{"formula": "the gas-phase silylation SiH3N(CH3)2 + SiHCl3 → CH3N(CH3)SiH2SiCl3 + H2", "xc": "transition-state theory with Eckart tunneling on PBE0-D3(BJ)//ωB97X-D3(BJ)", "remark": "not checked against measurements", "log10 k at 100 °C (high-pressure limit, k in cm³ molecule⁻¹ s⁻¹)": -41.0, "log10 k at 200 °C (high-pressure limit, k in cm³ molecule⁻¹ s⁻¹)": -35.7, "log10 k at 300 °C (high-pressure limit, k in cm³ molecule⁻¹ s⁻¹)": -32.1, "log10 k at 400 °C (high-pressure limit, k in cm³ molecule⁻¹ s⁻¹)": -29.6}
{"formula": "gas-phase ligand-exchange reaction Nb(CH3)3Cl2 + AlH3 → NbH(CH3)2Cl2 + AlH2(CH3)", "xc": "transition-state theory with Eckart tunneling on ωB97M-V//ωB97X-D3(BJ)", "remark": "not checked against measurements; overstated, as the saddle lies below the reactants", "log10 k at 100 °C (high-pressure limit, k in cm³ molecule⁻¹ s⁻¹)": -9.4, "log10 k at 200 °C (high-pressure limit, k in cm³ molecule⁻¹ s⁻¹)": -9.4, "log10 k at 300 °C (high-pressure limit, k in cm³ molecule⁻¹ s⁻¹)": -9.7, "log10 k at 400 °C (high-pressure limit, k in cm³ molecule⁻¹ s⁻¹)": -10.1}
{"formula": "gas-phase ligand-exchange reaction Nb(CH3O)5 + SiH2Cl2 → Nb(CH3O)4Cl + SiH2ClOCH3", "xc": "transition-state theory with Eckart tunneling on PW6B95-D3(BJ)//ωB97X-D3(BJ)", "remark": "not checked against measurements; a lower saddle may exist; overstated, as the saddle lies below the reactants", "log10 k at 100 °C (high-pressure limit, k in cm³ molecule⁻¹ s⁻¹)": -13.9, "log10 k at 200 °C (high-pressure limit, k in cm³ molecule⁻¹ s⁻¹)": -14.4, "log10 k at 300 °C (high-pressure limit, k in cm³ molecule⁻¹ s⁻¹)": -14.7, "log10 k at 400 °C (high-pressure limit, k in cm³ molecule⁻¹ s⁻¹)": -14.9}
{"formula": "gas-phase reaction MoO2Br2 + C6H5OH → MoO2(OC6H5)Br + HBr", "case": "second reactant: a molecular model of a phenolic hydroxyl; surface modeled: an oxidised carbon mask, or a resist", "xc": "transition-state theory with Eckart tunneling on r2SCAN-D4//ωB97X-D3(BJ)", "remark": "not checked against measurements", "log10 k at 100 °C (high-pressure limit, k in cm³ molecule⁻¹ s⁻¹)": -20.8, "log10 k at 200 °C (high-pressure limit, k in cm³ molecule⁻¹ s⁻¹)": -19.7, "log10 k at 300 °C (high-pressure limit, k in cm³ molecule⁻¹ s⁻¹)": -19.0, "log10 k at 400 °C (high-pressure limit, k in cm³ molecule⁻¹ s⁻¹)": -18.4}
{"formula": "gas-phase reaction Al(CH3CH(CH3)O)(CH3)2 + SiH(OSiH3)3 → Al(Si(OSiH3)3)(CH3CH(CH3)O)(CH3) + CH4", "case": "second reactant: a molecular model of a hydride; surface modeled: silica", "xc": "transition-state theory with Eckart tunneling on r2SCAN-D4//ωB97X-D3(BJ)", "remark": "not checked against measurements; another of the model's groups binds in the highest saddle, which may lie too low", "log10 k at 100 °C (high-pressure limit, k in cm³ molecule⁻¹ s⁻¹)": -33.9, "log10 k at 200 °C (high-pressure limit, k in cm³ molecule⁻¹ s⁻¹)": -30.3, "log10 k at 300 °C (high-pressure limit, k in cm³ molecule⁻¹ s⁻¹)": -27.9, "log10 k at 400 °C (high-pressure limit, k in cm³ molecule⁻¹ s⁻¹)": -26.2}
{"formula": "gas-phase reaction HfCl4 + Si(NH2)3 → HfCl3 + SiCl(NH2)3", "case": "second reactant: a molecular model of a K centre, which is a threefold Si with an unpaired electron; surface modeled: silicon nitride", "xc": "transition-state theory with Eckart tunneling on PBE0-D3(BJ)//ωB97X-D3(BJ)", "remark": "not checked against measurements; in ωB97M-V at 300 °C it's limited by collisions, so only an upper bound; the pair has a much lower bound form, so the molecule may stay on the site instead; another of the model's groups binds in the highest saddle, which may lie too low; overstated, as the saddle lies below the reactants; the pair may be trapped as a complex; strong spin-orbit coupling is left out", "log10 k at 100 °C (high-pressure limit, k in cm³ molecule⁻¹ s⁻¹)": -10.3, "log10 k at 200 °C (high-pressure limit, k in cm³ molecule⁻¹ s⁻¹)": -10.1, "log10 k at 300 °C (high-pressure limit, k in cm³ molecule⁻¹ s⁻¹)": -10.1, "log10 k at 400 °C (high-pressure limit, k in cm³ molecule⁻¹ s⁻¹)": -10.4}
{"formula": "gas-phase silylation Ni(CH2CHCH2)Cp + SiH4 → Ni(SiH3)Cp + CH3CHCH2", "xc": "transition-state theory with Eckart tunneling on PW6B95-D3(BJ)//ωB97X-D3(BJ)", "remark": "not checked against measurements; part of the path wasn't followed, so the barrier may be higher; needs a change of spin, so may be far slower", "log10 of the HPL rate coefficient (cm³ molecule⁻¹ s⁻¹) on the singlet PES at 100 °C": -25.1, "log10 of the HPL rate coefficient (cm³ molecule⁻¹ s⁻¹) on the singlet PES at 200 °C": -22.5, "log10 of the HPL rate coefficient (cm³ molecule⁻¹ s⁻¹) on the singlet PES at 300 °C": -20.8, "log10 of the HPL rate coefficient (cm³ molecule⁻¹ s⁻¹) on the singlet PES at 400 °C": -19.5}
{"formula": "gas-phase ligand-exchange reaction SiH2Cl2 + AlH3 → SiH3Cl + AlH2Cl", "xc": "transition-state theory with Eckart tunneling on r2SCAN-D4//ωB97X-D3(BJ)", "remark": "not checked against measurements; overstated, as the saddle lies below the reactants", "log10 k at 100 °C (high-pressure limit, k in cm³ molecule⁻¹ s⁻¹)": -12.1, "log10 k at 200 °C (high-pressure limit, k in cm³ molecule⁻¹ s⁻¹)": -12.3, "log10 k at 300 °C (high-pressure limit, k in cm³ molecule⁻¹ s⁻¹)": -12.4, "log10 k at 400 °C (high-pressure limit, k in cm³ molecule⁻¹ s⁻¹)": -12.5}
{"formula": "the gas-phase abstraction Al(CH3)2Cl + CH3 → Al(CH3)2 + CH3Cl", "xc": "transition-state theory with Eckart tunneling on PBE0-D3(BJ)//ωB97X-D3(BJ)", "log10 k at 100 °C (high-pressure limit, k in cm³ molecule⁻¹ s⁻¹)": -31.2, "log10 k at 200 °C (high-pressure limit, k in cm³ molecule⁻¹ s⁻¹)": -27.3, "log10 k at 300 °C (high-pressure limit, k in cm³ molecule⁻¹ s⁻¹)": -24.7, "log10 k at 400 °C (high-pressure limit, k in cm³ molecule⁻¹ s⁻¹)": -22.9}
{"formula": "gas-phase reaction HfCp2Cl2 + SiH(OSiH3)3 → HfHCp2Cl + SiCl(OSiH3)3", "case": "second reactant: a molecular model of a hydride; surface modeled: silica", "xc": "transition-state theory with Eckart tunneling on PBE0-D3(BJ)//ωB97X-D3(BJ)", "remark": "not checked against measurements; part of the path wasn't followed, so the barrier may be higher", "log10 k at 100 °C (high-pressure limit, k in cm³ molecule⁻¹ s⁻¹)": -28.1, "log10 k at 200 °C (high-pressure limit, k in cm³ molecule⁻¹ s⁻¹)": -25.7, "log10 k at 300 °C (high-pressure limit, k in cm³ molecule⁻¹ s⁻¹)": -24.1, "log10 k at 400 °C (high-pressure limit, k in cm³ molecule⁻¹ s⁻¹)": -23.0}
{"formula": "gas-phase reaction HfCpCl3 + Si(NH2)4 → Hf(NH2)Cl3 + Si(NH2)3(cyclo[CHCHCHCHCH])", "case": "second reactant: a molecular model of an amino group; surface modeled: silicon nitride", "xc": "transition-state theory with Eckart tunneling on r2SCAN-D4//ωB97X-D3(BJ)", "remark": "not checked against measurements; another of the model's groups binds in the highest saddle, which may lie too low", "log10 k at 100 °C (high-pressure limit, k in cm³ molecule⁻¹ s⁻¹)": -28.8, "log10 k at 200 °C (high-pressure limit, k in cm³ molecule⁻¹ s⁻¹)": -26.3, "log10 k at 300 °C (high-pressure limit, k in cm³ molecule⁻¹ s⁻¹)": -24.7, "log10 k at 400 °C (high-pressure limit, k in cm³ molecule⁻¹ s⁻¹)": -23.5}
{"formula": "InF3 + Si2H6 → In(SiH3)F2 + SiH3F (silylation, gas phase)", "xc": "transition-state theory with Eckart tunneling on CCSD(T)//ωB97X-D3(BJ)", "remark": "not checked against measurements; its basis overbinds saddles with such heavy atoms, so the barrier is probably too low", "log10 k at 100 °C (high-pressure limit, k in cm³ molecule⁻¹ s⁻¹)": -17.0, "log10 k at 200 °C (high-pressure limit, k in cm³ molecule⁻¹ s⁻¹)": -16.4, "log10 k at 300 °C (high-pressure limit, k in cm³ molecule⁻¹ s⁻¹)": -16.1, "log10 k at 400 °C (high-pressure limit, k in cm³ molecule⁻¹ s⁻¹)": -15.8}
{"formula": "gas-phase silylation Rh(hfac)(CO)2 + Si2H6 → Rh(SiH3)(CO)2 + SiH3OC(CF3)(CHC(CF3)(O))", "case": "hfac: hexafluoroacetylacetonate", "xc": "transition-state theory with Eckart tunneling on ωB97M-V//ωB97X-D3(BJ)", "remark": "not checked against measurements", "log10 k at 100 °C (high-pressure limit, k in cm³ molecule⁻¹ s⁻¹)": -25.9, "log10 k at 200 °C (high-pressure limit, k in cm³ molecule⁻¹ s⁻¹)": -23.6, "log10 k at 300 °C (high-pressure limit, k in cm³ molecule⁻¹ s⁻¹)": -22.0, "log10 k at 400 °C (high-pressure limit, k in cm³ molecule⁻¹ s⁻¹)": -21.0}
{"formula": "the gas-phase silylation CrO2Cl2 + SiH4 → CrO2(SiH3)Cl + HCl", "xc": "transition-state theory with Eckart tunneling on CCSD(T)//ωB97X-D3(BJ)", "remark": "not checked against measurements; a large T1 diagnostic; a lower saddle may exist; its basis overbinds saddles with such heavy atoms, so the barrier is probably too low", "log10 k at 100 °C (high-pressure limit, k in cm³ molecule⁻¹ s⁻¹)": -32.3, "log10 k at 200 °C (high-pressure limit, k in cm³ molecule⁻¹ s⁻¹)": -28.2, "log10 k at 300 °C (high-pressure limit, k in cm³ molecule⁻¹ s⁻¹)": -25.5, "log10 k at 400 °C (high-pressure limit, k in cm³ molecule⁻¹ s⁻¹)": -23.6}
{"formula": "the gas-phase reaction RuO4 + SiCl(OSiH3)3 → RuO3(OSi(OSiH3)3)Cl", "case": "second reactant: a molecular model of a chloride; surface modeled: silica", "xc": "transition-state theory with Eckart tunneling on PBE0-D3(BJ)//ωB97X-D3(BJ)", "remark": "not checked against measurements", "log10 k at 100 °C (high-pressure limit, k in cm³ molecule⁻¹ s⁻¹)": -34.5, "log10 k at 200 °C (high-pressure limit, k in cm³ molecule⁻¹ s⁻¹)": -30.6, "log10 k at 300 °C (high-pressure limit, k in cm³ molecule⁻¹ s⁻¹)": -27.9, "log10 k at 400 °C (high-pressure limit, k in cm³ molecule⁻¹ s⁻¹)": -26.1}
{"formula": "the gas-phase ligand exchange Pt(CH3)2(cod) + AlCl3 → Pt(CH3)(cod)Cl + Al(CH3)Cl2", "case": "cod: 1,5-cyclooctadiene", "xc": "transition-state theory with Eckart tunneling on PBE0-D3(BJ)//ωB97X-D3(BJ)", "remark": "not checked against measurements; part of the path wasn't followed, so the barrier may be higher; overstated, as the saddle lies below the reactants", "log10 k at 100 °C (high-pressure limit, k in cm³ molecule⁻¹ s⁻¹)": -10.4, "log10 k at 200 °C (high-pressure limit, k in cm³ molecule⁻¹ s⁻¹)": -10.1, "log10 k at 300 °C (high-pressure limit, k in cm³ molecule⁻¹ s⁻¹)": -10.3, "log10 k at 400 °C (high-pressure limit, k in cm³ molecule⁻¹ s⁻¹)": -11.0}
{"formula": "gas-phase ligand-exchange reaction MoO2Cl2 + SiH(CH3)3 → MoH(O)2Cl + SiCl(CH3)3", "xc": "transition-state theory with Eckart tunneling on PW6B95-D3(BJ)//ωB97X-D3(BJ)", "remark": "not checked against measurements", "log10 k at 100 °C (high-pressure limit, k in cm³ molecule⁻¹ s⁻¹)": -25.5, "log10 k at 200 °C (high-pressure limit, k in cm³ molecule⁻¹ s⁻¹)": -23.3, "log10 k at 300 °C (high-pressure limit, k in cm³ molecule⁻¹ s⁻¹)": -21.8, "log10 k at 400 °C (high-pressure limit, k in cm³ molecule⁻¹ s⁻¹)": -20.7}
{"formula": "gas-phase ligand exchange Zn(CH3)2 + Zn(C2H5)2 → Zn(C2H5)(CH3) + Zn(C2H5)(CH3)", "xc": "transition-state theory with Eckart tunneling on PW6B95-D3(BJ)//ωB97X-D3(BJ)", "remark": "not checked against measurements", "log10 k at 100 °C (high-pressure limit, k in cm³ molecule⁻¹ s⁻¹)": -17.1, "log10 k at 200 °C (high-pressure limit, k in cm³ molecule⁻¹ s⁻¹)": -16.6, "log10 k at 300 °C (high-pressure limit, k in cm³ molecule⁻¹ s⁻¹)": -16.2, "log10 k at 400 °C (high-pressure limit, k in cm³ molecule⁻¹ s⁻¹)": -15.9}
{"formula": "the gas-phase reaction Al(CH3)3 + SiCl(OSiH3)3 → Al(CH3)2Cl + Si(CH3)(OSiH3)3", "case": "second reactant: a molecular model of a chloride; surface modeled: silica", "xc": "transition-state theory with Eckart tunneling on r2SCAN-D4//ωB97X-D3(BJ)", "remark": "not checked against measurements", "log10 k at 100 °C (high-pressure limit, k in cm³ molecule⁻¹ s⁻¹)": -27.1, "log10 k at 200 °C (high-pressure limit, k in cm³ molecule⁻¹ s⁻¹)": -24.9, "log10 k at 300 °C (high-pressure limit, k in cm³ molecule⁻¹ s⁻¹)": -23.4, "log10 k at 400 °C (high-pressure limit, k in cm³ molecule⁻¹ s⁻¹)": -22.3}
{"formula": "gas-phase reaction Hf(CH3O)(MeCp)2(CH3) + cyclo[CH2SiH2CH2SiH2] → Hf(CH2SiH2CH2SiH2CH3)(CH3O)(MeCp)2", "case": "second reactant: a molecular model of a carbosilane ring of two Si; surface modeled: a low-k organosilicate", "xc": "transition-state theory with Eckart tunneling on r2SCAN-D4//ωB97X-D3(BJ)", "remark": "not checked against measurements; another of the model's groups binds in the highest saddle, which may lie too low", "log10 k at 100 °C (high-pressure limit, k in cm³ molecule⁻¹ s⁻¹)": -42.5, "log10 k at 200 °C (high-pressure limit, k in cm³ molecule⁻¹ s⁻¹)": -37.1, "log10 k at 300 °C (high-pressure limit, k in cm³ molecule⁻¹ s⁻¹)": -33.6, "log10 k at 400 °C (high-pressure limit, k in cm³ molecule⁻¹ s⁻¹)": -31.1}
{"formula": "gas-phase reaction Hf(CH3O)3Cp + HOSiH2OSiH2OH → Hf(OSiH2OSiH2OH)(CH3O)2Cp + CH3OH", "case": "second reactant: a molecular model of a pair of neighbouring silanols; surface modeled: silica", "xc": "transition-state theory with Eckart tunneling on r2SCAN-D4//ωB97X-D3(BJ)", "remark": "not checked against measurements; a proton relay through the neighboring OH wasn't searched, and can be far lower; overstated, as the saddle lies below the reactants", "log10 k at 100 °C (high-pressure limit, k in cm³ molecule⁻¹ s⁻¹)": -10.1, "log10 k at 200 °C (high-pressure limit, k in cm³ molecule⁻¹ s⁻¹)": -11.7, "log10 k at 300 °C (high-pressure limit, k in cm³ molecule⁻¹ s⁻¹)": -12.8, "log10 k at 400 °C (high-pressure limit, k in cm³ molecule⁻¹ s⁻¹)": -13.5}
{"formula": "the gas-phase addition MoO2Cl2 + Si2H6 → MoO(SiH3O)(SiH3)Cl2", "xc": "transition-state theory with Eckart tunneling on r2SCAN-D4//ωB97X-D3(BJ)", "remark": "not checked against measurements; may be far slower at low pressure", "log10 k at 100 °C (high-pressure limit, k in cm³ molecule⁻¹ s⁻¹)": -33.1, "log10 k at 200 °C (high-pressure limit, k in cm³ molecule⁻¹ s⁻¹)": -29.2, "log10 k at 300 °C (high-pressure limit, k in cm³ molecule⁻¹ s⁻¹)": -26.7, "log10 k at 400 °C (high-pressure limit, k in cm³ molecule⁻¹ s⁻¹)": -24.9}
{"formula": "gas-phase abstraction Ru(PhEt)(chd) + OH → Ru(cyclo[CH2CHCHCHCHCH])(PhEt) + H2O", "case": "PhEt: ethylbenzene, chd: 1,3-cyclohexadiene", "xc": "transition-state theory with Eckart tunneling on PW6B95-D3(BJ)//ωB97X-D3(BJ)", "remark": "not checked against measurements; in ωB97M-V at 300 °C it's limited by collisions, so only an upper bound; part of the path wasn't followed, so the barrier may be higher; overstated, as the saddle lies below the reactants", "log10 k at 100 °C (high-pressure limit, k in cm³ molecule⁻¹ s⁻¹)": -9.3, "log10 k at 200 °C (high-pressure limit, k in cm³ molecule⁻¹ s⁻¹)": -9.2, "log10 k at 300 °C (high-pressure limit, k in cm³ molecule⁻¹ s⁻¹)": -9.2, "log10 k at 400 °C (high-pressure limit, k in cm³ molecule⁻¹ s⁻¹)": -9.3}
{"formula": "gas-phase ligand-exchange reaction NbF5 + Si2H6 → NbHF4 + SiH3SiH2F", "xc": "transition-state theory with Eckart tunneling on ωB97M-V//ωB97X-D3(BJ)", "remark": "not checked against measurements", "log10 k at 100 °C (high-pressure limit, k in cm³ molecule⁻¹ s⁻¹)": -24.4, "log10 k at 200 °C (high-pressure limit, k in cm³ molecule⁻¹ s⁻¹)": -22.2, "log10 k at 300 °C (high-pressure limit, k in cm³ molecule⁻¹ s⁻¹)": -20.7, "log10 k at 400 °C (high-pressure limit, k in cm³ molecule⁻¹ s⁻¹)": -19.7}
{"formula": "gas-phase ligand exchange Mo(CH2CHCH2)Cp(CO)2 + Zn(C2H5)2 → Mo(C2H5)Cp(CO)2 + Zn(CH2CHCH2)(C2H5)", "xc": "transition-state theory with Eckart tunneling on PBE0-D3(BJ)//ωB97X-D3(BJ)", "remark": "not checked against measurements", "log10 k at 100 °C (high-pressure limit, k in cm³ molecule⁻¹ s⁻¹)": -33.4, "log10 k at 200 °C (high-pressure limit, k in cm³ molecule⁻¹ s⁻¹)": -29.8, "log10 k at 300 °C (high-pressure limit, k in cm³ molecule⁻¹ s⁻¹)": -27.4, "log10 k at 400 °C (high-pressure limit, k in cm³ molecule⁻¹ s⁻¹)": -25.8}
{"formula": "gas-phase proton-transfer reaction SiCl4 + N2H4 → SiCl3NHNH2 + HCl", "xc": "transition-state theory with Eckart tunneling on ωB97M-V//ωB97X-D3(BJ)", "remark": "this method missed its lab check on rates", "log10 k at 100 °C (high-pressure limit, k in cm³ molecule⁻¹ s⁻¹)": -22.2, "log10 k at 200 °C (high-pressure limit, k in cm³ molecule⁻¹ s⁻¹)": -20.4, "log10 k at 300 °C (high-pressure limit, k in cm³ molecule⁻¹ s⁻¹)": -19.3, "log10 k at 400 °C (high-pressure limit, k in cm³ molecule⁻¹ s⁻¹)": -18.5}
{"formula": "NbF5 + SiHCl3 → Nb(SiCl3)F4 + HF (silylation, gas phase)", "xc": "transition-state theory with Eckart tunneling on PW6B95-D3(BJ)//ωB97X-D3(BJ)", "remark": "not checked against measurements", "log10 k at 100 °C (high-pressure limit, k in cm³ molecule⁻¹ s⁻¹)": -37.6, "log10 k at 200 °C (high-pressure limit, k in cm³ molecule⁻¹ s⁻¹)": -32.8, "log10 k at 300 °C (high-pressure limit, k in cm³ molecule⁻¹ s⁻¹)": -29.6, "log10 k at 400 °C (high-pressure limit, k in cm³ molecule⁻¹ s⁻¹)": -27.3}
{"formula": "the gas-phase reaction MoO2Br2 + cyclo[NHSiH2NHSiH2] → MoO2(cyclo[NSiH2NHSiH2])Br + HBr", "case": "second reactant: a molecular model of a silazane ring of two Si; surface modeled: silicon nitride", "xc": "transition-state theory with Eckart tunneling on PBE0-D3(BJ)//ωB97X-D3(BJ)", "remark": "not checked against measurements; a structure keeps a stray imaginary mode", "log10 k at 100 °C (high-pressure limit, k in cm³ molecule⁻¹ s⁻¹)": -20.3, "log10 k at 200 °C (high-pressure limit, k in cm³ molecule⁻¹ s⁻¹)": -19.2, "log10 k at 300 °C (high-pressure limit, k in cm³ molecule⁻¹ s⁻¹)": -18.5, "log10 k at 400 °C (high-pressure limit, k in cm³ molecule⁻¹ s⁻¹)": -17.9}
{"formula": "gas-phase reaction Al(CH3)3 + SiH(OSiH3)3 → AlH(CH3)2 + Si(CH3)(OSiH3)3", "case": "second reactant: a molecular model of a hydride; surface modeled: silica", "xc": "transition-state theory with Eckart tunneling on r2SCAN-D4//ωB97X-D3(BJ)", "remark": "not checked against measurements", "log10 k at 100 °C (high-pressure limit, k in cm³ molecule⁻¹ s⁻¹)": -25.8, "log10 k at 200 °C (high-pressure limit, k in cm³ molecule⁻¹ s⁻¹)": -23.7, "log10 k at 300 °C (high-pressure limit, k in cm³ molecule⁻¹ s⁻¹)": -22.3, "log10 k at 400 °C (high-pressure limit, k in cm³ molecule⁻¹ s⁻¹)": -21.3}
{"formula": "addition MoOF4(g) + BH3(g) → MoH(BH2O)F4(g)", "xc": "transition-state theory with Eckart tunneling on ωB97M-V//ωB97X-D3(BJ)", "remark": "not checked against measurements; may be far slower at low pressure", "log10 k at 100 °C (high-pressure limit, k in cm³ molecule⁻¹ s⁻¹)": -17.0, "log10 k at 200 °C (high-pressure limit, k in cm³ molecule⁻¹ s⁻¹)": -16.1, "log10 k at 300 °C (high-pressure limit, k in cm³ molecule⁻¹ s⁻¹)": -15.5, "log10 k at 400 °C (high-pressure limit, k in cm³ molecule⁻¹ s⁻¹)": -15.1}
{"formula": "gas-phase oxidative addition Ru(dmbd)(CO)2 + H2 → RuH2(dmbd)(CO)2", "case": "dmbd: 2,3-dimethylbutadiene", "xc": "transition-state theory with Eckart tunneling on r2SCAN-D4//ωB97X-D3(BJ)", "remark": "the same calculation in ωB97M-V missed its lab check on rates; in ωB97M-V at 300 °C it's limited by collisions, so only an upper bound; a lower saddle may exist; overstated, as the saddle lies below the reactants; may be far slower at low pressure", "log10 k at 100 °C (high-pressure limit, k in cm³ molecule⁻¹ s⁻¹)": -8.8, "log10 k at 200 °C (high-pressure limit, k in cm³ molecule⁻¹ s⁻¹)": -8.8, "log10 k at 300 °C (high-pressure limit, k in cm³ molecule⁻¹ s⁻¹)": -8.9, "log10 k at 400 °C (high-pressure limit, k in cm³ molecule⁻¹ s⁻¹)": -9.3}
{"formula": "the gas-phase protolysis Ir(CH2CHCH2)(CO)3 + N2H4 → Ir(NH2NH)(CO)3 + CH3CHCH2", "xc": "transition-state theory with Eckart tunneling on PW6B95-D3(BJ)//ωB97X-D3(BJ)", "remark": "the same calculation in ωB97M-V missed its lab check on rates", "log10 k at 100 °C (high-pressure limit, k in cm³ molecule⁻¹ s⁻¹)": -24.2, "log10 k at 200 °C (high-pressure limit, k in cm³ molecule⁻¹ s⁻¹)": -22.3, "log10 k at 300 °C (high-pressure limit, k in cm³ molecule⁻¹ s⁻¹)": -20.9, "log10 k at 400 °C (high-pressure limit, k in cm³ molecule⁻¹ s⁻¹)": -20.0}